DFT results

According to GGA-PBEsol, a N2 Sc4 Se3(0 1 0) slab [C2/m] (5.5 Å slab) has an electron affinity of 3.78 eV.
At the r²SCAN level, the (11-20) surface of KLi2LuSb2 [P-3m1] (9.2 Å film) shows an electron affinity of 2.36 eV.
At the GGA-PBEsol level, a Cd1 Hg2 S3(0 1 0) slab [Cc] (12.4 Å slab) shows an electron affinity of 4.93 eV.
At the HSE12+SOC level, a thorium nitride chloride(1 0 0) slab [P4/nmm] (12.1 Å slab) shows an electron affinity of 1.38 eV.
At the sX-LDA level, a Br1 H1 In1(1 1 0) slab [C2/m] (12.7 Å slab) (remark: doubtful: the cells may differ in a second way, such as a distortion that only some of them made, so their differences needn't come from the stated change) shows an electron affinity of 3.28 eV.
At the GGA-PBEsol level, the (110) surface of Ra2CaSeO6 [Fm-3m] (11.7 Å film) shows an electron affinity of 3.38 eV.
According to GGA-PBEsol, a lanthanum platinum bismuthide(11-20) slab [P6_3mc] (9.4 Å slab) has an electron affinity of 3.57 eV.
According to HSE06, a protactinium(IV) chloride(1 1 0) slab [I4_1/amd] (11.7 Å slab) has an electron affinity of 5.18 eV.
At the HSE06 level, a F8 Fe2 Mn1(1 0 1) slab [I-42m] (4.3 Å slab) (remark: not the ground state) shows an electron affinity of 5.90 eV.
At the r²SCAN level, V_O⁰ in a sheet of aluminum oxide chloride (24-atom supercell) shows an electron affinity of 3.90 eV.
According to r2SCAN+D3(BJ)-ATM, a 2D sheet of Bi2 Ca1 S4 has an electron affinity of 4.74 eV.
At the r²SCAN level, an Ag1 S4 Sr1 Ta1(1 0 0) slab [P2_1/m] (11.8 Å slab) shows an electron affinity of 4.02 eV.
According to r2SCAN+D3(BJ), a 2D sheet of Mo1 Re1 Se6 Ta1 [Cm] (1-layer) has an electron affinity of 4.22 eV.
According to LDA, an ordered Mg0.5Cd0.5S0.5Se0.5(0 1 0) slab [Cm] (4.2 Å slab) has an electron affinity of 3.75 eV.
According to HSE06, a Bi1 Cs1 S1 Te1(11-20) slab [R3m] (10.9 Å slab) has an electron affinity of 2.39 eV.
According to r²SCAN, the (11-20) surface of B4P3As [P3m1] (8.1 Å film) has an electron affinity of 4.51 eV.
At the EV93 level, an ordered Cd0.2Zn0.8Se0.8Te0.2(0 1 0) slab [Imm2] (4.1 Å slab) shows an electron affinity of 2.97 eV.
At the LDA level, a Be2 Se3 Zn1(0 1 0) slab [Cc] (11.3 Å slab) shows an electron affinity of 3.28 eV.
According to HSE06, a Ba1 C1 I1 N1 O1(0 0 1) slab [Pnma] (5.9 Å slab) has an electron affinity of 1.83 eV.
According to rev-vdW-DF2, an Al2 As1 Ga1 P2(0 1 0) slab [Imm2] (7.8 Å slab) has an electron affinity of 4.38 eV.
At the GGA-PBEsol level, Mn_Ca⁰ in a sheet of Br6 Ca2 Mn1 (27-atom supercell) shows an electron affinity of 4.27 eV.
According to GGA-PBEsol, an ordered In0.2Ga0.8As(0 1 0) slab [Cm] (4.1 Å slab) has an electron affinity of 3.69 eV.
At the HISS+SOC level, the (11-20) surface of BaGaSnH [P3m1] (4.5 Å film) shows an electron affinity of 3.15 eV.
At the vdW-DF-cx level, the (11-20) surface of Cd2HgSSe2 [P3m1] (4.3 Å film) shows an electron affinity of 4.09 eV.
At the HSE12s level, N_O (site 2 of 2) in a sheet of molybdenum dioxydichloride (dopant: N, 12.5%) shows an electron affinity of 7.42 eV.
At the HSE06 level, an Al1 In2 N1 P2(1 0 0) slab [Imm2] (9.4 Å slab) shows an electron affinity of 4.01 eV.
According to HSE06+D3, a sheet of Sb2SeTe2 [P2/m] (3 layers) has an electron affinity of 4.47 eV.
According to r²SCAN, a Cr1 Cs4 Te4(1 1 0) slab [I-42m] (10.6 Å slab) has an electron affinity of 3.03 eV.
According to r2SCAN+rVV10, an O6 Sr1 W2(0 1 0) slab [C2/m] (8.8 Å slab) has an electron affinity of 4.23 eV.
According to r2SCAN+rVV10, the (10-10) surface of Sr2CdO3 [P-3m1] (9.2 Å film) has an electron affinity of 2.30 eV.
At the MGGAC level, the (010) surface of Ga3NAsSb [Cm] (7.6 Å film) shows an electron affinity of 3.64 eV.
According to HSEsol, the (10-10) surface of CdCo2F6 [P-31m] (9.0 Å film) has an electron affinity of 3.45 eV.